Formula; Space group; Theory; Result
Ho2Mo3Si4; #14; DFT-r2SCAN; "plasma frequency 1.48 eV; vF,rms 2.20 ×10⁵ m/s; ρλ 55.1 ×10⁻¹⁶ Ω m²; lowest free-carrier plasma energy 1.36 eV; ωp,max 1.59 eV; ρλ product along the best axis 48.6 ×10⁻¹⁶ Ω m²"
La2CoC4; Ibam; DFT-r2SCAN; "plasma frequency 2.06 eV; vF,rms 3.15 ×10⁵ m/s; ρλ 39.1 ×10⁻¹⁶ Ω m²; lowest free-carrier plasma energy 1.82 eV; ωp,max 2.41 eV; ρλ product along the best axis 29.1 ×10⁻¹⁶ Ω m²"
SrPd2Zn3; #63; DFT-r2SCAN; "plasma frequency 3.79 eV; vF,rms 5.15 ×10⁵ m/s; ρλ 19.7 ×10⁻¹⁶ Ω m²; lowest free-carrier plasma energy 2.50 eV; ωp,max 4.77 eV; ρλ product along the best axis 13.0 ×10⁻¹⁶ Ω m²"
WAl3; #12; DFT-r2SCAN; "plasma frequency 0.75 eV; vF,rms 2.99 ×10⁵ m/s; ρλ 308 ×10⁻¹⁶ Ω m²; lowest free-carrier plasma energy 0.60 eV; ωp,max 0.92 eV; ρλ product along the best axis 234 ×10⁻¹⁶ Ω m²"
Mg2Hf4CN; #164; DFT-r2SCAN; "plasma frequency 3.85 eV; vF,rms 4.79 ×10⁵ m/s; ρλ 16.8 ×10⁻¹⁶ Ω m²; lowest free-carrier plasma energy 2.02 eV; ωp,max 4.49 eV; ρλ product along the best axis 12.6 ×10⁻¹⁶ Ω m²"
Sc4Ag3Au; #123; DFT-r2SCAN; "plasma frequency 5.17 eV; vF,rms 5.56 ×10⁵ m/s; ρλ 10.6 ×10⁻¹⁶ Ω m²; lowest free-carrier plasma energy 4.99 eV; ωp,max 5.26 eV; ρλ product along the best axis 10.0 ×10⁻¹⁶ Ω m²"
RuV3S6; P-1; DFT-r2SCAN; "plasma frequency 0.74 eV; vF,rms 1.15 ×10⁵ m/s; ρλ 113 ×10⁻¹⁶ Ω m²; lowest free-carrier plasma energy 0.55 eV; ωp,max 0.88 eV; ρλ product along the best axis 87.2 ×10⁻¹⁶ Ω m²"
Sr3Cu4Al4; #217; DFT-r2SCAN; "plasma frequency 2.67 eV; vF,rms 2.33 ×10⁵ m/s; ρλ 17.5 ×10⁻¹⁶ Ω m²"
Ca3GaP; #62; r²SCAN+rVV10; "plasma frequency 2.70 eV; vF,rms 5.01 ×10⁵ m/s; ρλ 36.3 ×10⁻¹⁶ Ω m²; lowest free-carrier plasma energy 0.58 eV; ωp,max 3.77 eV; ρλ product along the best axis 22.2 ×10⁻¹⁶ Ω m²"
ZrFe4Au; #216; DFT-r2SCAN; "plasma frequency 3.04 eV; vF,rms 3.77 ×10⁵ m/s; ρλ 24.3 ×10⁻¹⁶ Ω m²; transport spin polarisation 71 %"
La3AlGe; #12; DFT-r2SCAN; "plasma frequency 1.54 eV; vF,rms 2.43 ×10⁵ m/s; ρλ 55.7 ×10⁻¹⁶ Ω m²; lowest free-carrier plasma energy 1.24 eV; ωp,max 1.74 eV; ρλ product along the best axis 47.7 ×10⁻¹⁶ Ω m²"
Cu2PtO5; #15; r²SCAN+U; "plasma frequency 0.38 eV; vF,rms 0.81 ×10⁵ m/s; ρλ 290 ×10⁻¹⁶ Ω m²; lowest free-carrier plasma energy 0.27 eV; ωp,max 0.49 eV; ρλ product along the best axis 187 ×10⁻¹⁶ Ω m²"
Ba2Ag3Zn4In; #115; DFT-r2SCAN; "plasma frequency 3.94 eV; vF,rms 4.93 ×10⁵ m/s; ρλ 18.0 ×10⁻¹⁶ Ω m²; lowest free-carrier plasma energy 3.09 eV; ωp,max 4.30 eV; ρλ product along the best axis 14.9 ×10⁻¹⁶ Ω m²"
Zr6RhAl2; #189; DFT-r2SCAN; "plasma frequency 3.69 eV; vF,rms 3.13 ×10⁵ m/s; ρλ 12.6 ×10⁻¹⁶ Ω m²; lowest free-carrier plasma energy 2.28 eV; ωp,max 5.51 eV; ρλ product along the best axis 6.65 ×10⁻¹⁶ Ω m²"
KAgSbSe3; P21/m; r²SCAN+rVV10; "plasma frequency 1.62 eV; vF,rms 2.24 ×10⁵ m/s; ρλ 44.1 ×10⁻¹⁶ Ω m²; lowest free-carrier plasma energy 0.93 eV; ωp,max 2.18 eV; ρλ product along the best axis 24.3 ×10⁻¹⁶ Ω m²"
ZrRh6Ga5; #65; DFT-r2SCAN; "plasma frequency 3.73 eV; vF,rms 5.30 ×10⁵ m/s; ρλ 19.4 ×10⁻¹⁶ Ω m²; lowest free-carrier plasma energy 2.78 eV; ωp,max 4.89 eV; ρλ product along the best axis 10.9 ×10⁻¹⁶ Ω m²"
Ca4AuIn3; #123; DFT-r2SCAN; "plasma frequency 5.40 eV; vF,rms 7.98 ×10⁵ m/s; ρλ 14.8 ×10⁻¹⁶ Ω m²; lowest free-carrier plasma energy 4.82 eV; ωp,max 5.66 eV; ρλ product along the best axis 13.2 ×10⁻¹⁶ Ω m²"
Sc4Mg; #139; DFT-r2SCAN; "plasma frequency 2.73 eV; vF,rms 3.32 ×10⁵ m/s; ρλ 23.3 ×10⁻¹⁶ Ω m²; lowest free-carrier plasma energy 2.09 eV; ωp,max 2.99 eV; ρλ product along the best axis 19.6 ×10⁻¹⁶ Ω m²"
WPd8; #139; DFT-r2SCAN; "plasma frequency 4.48 eV; vF,rms 4.16 ×10⁵ m/s; ρλ 11.8 ×10⁻¹⁶ Ω m²; lowest free-carrier plasma energy 4.29 eV; ωp,max 4.58 eV; ρλ product along the best axis 11.7 ×10⁻¹⁶ Ω m²"
Ti6Pd5Sn; Cmmm; DFT-r2SCAN; "plasma frequency 3.74 eV; vF,rms 3.09 ×10⁵ m/s; ρλ 11.8 ×10⁻¹⁶ Ω m²; lowest free-carrier plasma energy 3.33 eV; ωp,max 4.00 eV; ρλ product along the best axis 10.7 ×10⁻¹⁶ Ω m²"
Cu5Te2S2; #12; DFT-r2SCAN; "plasma frequency 2.32 eV; vF,rms 3.10 ×10⁵ m/s; ρλ 30.1 ×10⁻¹⁶ Ω m²; lowest free-carrier plasma energy 1.36 eV; ωp,max 3.25 eV; ρλ product along the best axis 16.4 ×10⁻¹⁶ Ω m²"
NiAuZn; #107; DFT-r2SCAN; "plasma frequency 6.45 eV; vF,rms 7.92 ×10⁵ m/s; ρλ 9.84 ×10⁻¹⁶ Ω m²; lowest free-carrier plasma energy 6.10 eV; ωp,max 7.09 eV; ρλ product along the best axis 8.83 ×10⁻¹⁶ Ω m²"
Hf6MoFe5; #65; DFT-r2SCAN; "plasma frequency 3.84 eV; vF,rms 3.94 ×10⁵ m/s; ρλ 14.8 ×10⁻¹⁶ Ω m²; lowest free-carrier plasma energy 3.42 eV; ωp,max 4.33 eV; ρλ product along the best axis 11.6 ×10⁻¹⁶ Ω m²"
Zr4InC2S; #187; DFT-r2SCAN; "plasma frequency 2.99 eV; vF,rms 5.30 ×10⁵ m/s; ρλ 29.6 ×10⁻¹⁶ Ω m²; lowest free-carrier plasma energy 1.85 eV; ωp,max 3.42 eV; ρλ product along the best axis 22.8 ×10⁻¹⁶ Ω m²"